Calculated properties

compound; symmetry; system; functional; remark; result
beta-Ga2O3; C2/m, no. 12; O monovacancy neighboring an O monovacancy, defect charge +1, S = 1/2, O positions (3 × Ga, d_avg = 1.91 Å) and (3 × Ga, d_avg = 1.87 Å), ~C1 point symmetry; DD-PBE0 on HSE06 geometries; this charge is never the stable one; "net spin on all the Ga atoms 0.69 electrons; net spin on all the O atoms 0.31 electrons"
wurtzite GaN; -; Mn-for-Ga substitution neighboring a N monovacancy, net charge +1, S = 2 spin state, roughly Cs-symmetric; PBEsol on HSE06 geometries; -; "net spin on all the Ga atoms 0.22 electrons; net spin on all the Mn atoms 3.54 electrons; net spin on all the N atoms 0.24 electrons"
diamond-cubic Ge; Fd-3m; Ga on Ge's site next to N on Ge's site, at the measured lattice, charge -1, spin 1/2, about C3v symmetry; DD-PBE0 on HSE06 geometries; "the cell is far too small for this state; sensitive to the k-mesh"; "net spin on all the Ga atoms 0.02 electrons; net spin on all the Ge atoms 0.92 electrons; net spin on all the N atoms 0.06 electrons"
bixbyite In2O3; Ia-3; Ga on In's site next to N on O's site, charge +2, spin 1/2, on the In site with 6 O at a mean 2.19 Å, about C1 symmetry; r2SCAN on HSE06 geometries; -; "net spin on all the Ga atoms 0.00 electrons; net spin on all the In atoms 0.02 electrons; net spin on all the N atoms 0.70 electrons; net spin on all the O atoms 0.28 electrons"
3C-GaP; -; O-for-P substitution neighboring a Zn-for-Ga substitution, q = -1, S = 1/2, approximate Cs symmetry; r2SCAN on HSE06 geometries; this charge is never the stable one; "net spin on all the Ga atoms 0.56 electrons; net spin on all the O atoms 0.10 electrons; net spin on all the P atoms 0.32 electrons; net spin on all the Zn atoms 0.02 electrons"
MgO; Fm-3m; Ga on Mg's site next to interstitial H, charge -1, spin 1/2, about C3v symmetry; HSE06; this charge is never the stable one; "net spin on all the Ga atoms 0.41 electrons; net spin on all the H atoms 0.10 electrons; net spin on all the Mg atoms 0.07 electrons; net spin on all the O atoms 0.43 electrons"